compound  symmetry  functional  energy of mixing from In2Ga2PSbAs2 and In2Ga2PSbN2 in the Pm structure [meV/atom]
In2Ga2PSbAsN  Pm  DFT-HSE06  44.58